Task: estimate the DFT-PBEsol result for Sn7S2Se2Te3 (C2/m) (+3% uniaxial strain along [100], other dimensions held).
Answer: energy relative to the unstrained cell 7.160 meV/atom and uniaxial stress, positive in tension 2.507 GPa

Task: estimate the DFT (r2SCAN) result for CdAg2SiSe2Te2 (Fmm2) (-1% biaxial strain in the (001) plane).
Answer: energy relative to the unstrained cell 0.891 meV/atom and mean in-plane stress, positive in tension -0.477 GPa

Task: estimate the PET-MAD-S 1.6 (machine-learned potential) result for InCdRbI4Br2 (C2) (+1.5% biaxial strain in the (001) plane).
Answer: energy relative to the unstrained cell 1.566 meV/atom and mean in-plane stress, positive in tension 0.396 GPa

Task: estimate the MACE-MPA-0 (machine-learned potential) result for ordered GeS0.5Te0.5 (R3m) (-0.75% biaxial strain in the (0001) plane) (remark: doubtful: it relaxed to a cell whose proportions differ from the given one's by over 8%).
Answer: energy relative to the unstrained cell 0.446 meV/atom and mean in-plane stress, positive in tension -0.363 GPa